First-principles data

Formula	Space group	Case	Functional	Remark	Isotropic ¹¹B hyperfine coupling a [MHz]	Axial ¹¹B hyperfine coupling b (A∥ = a + 2b) [MHz]
BN	F-43m	O on N's site next to a vacancy of N, charge +1, spin 1/2, about Cs symmetry, nucleus: B with 3 N at 1.51 to 1.52 Å, 2.49 Å from the atom with the most spin, mean of 2 alike	r²SCAN on HSE06 geometries	this charge is never the stable one; in a test radical the isotropic part was over 25% off the all-electron value	45.1	7.91